First-principles data

Task: estimate the r2SCAN on r2SCAN+rVV10 geometries result for a free-standing (011) slab of polar orthorhombic (Pca21) Hf0.5Zr0.5O2 with 8 cation layers (polar axis c, Hf and Zr in alternate planes, in-plane lattice relaxed, with areas as cut, with 1 × (OH⁻ added on the positive face and H⁺ added on the negative face) per 37 Å² cell) (remark: not checked against measurements).
Answer: γ_surf (mean of both faces, relative to the crystal and free H2O at 0 K) 1.1 J m⁻², relative energy ΔE taking the bulk m-phase (P21/c) and isolated H2O at 0 K as zero 389.6 meV per cation and parent-crystal ΔE vs. bulk monoclinic (P21/c) 54.6 meV per cation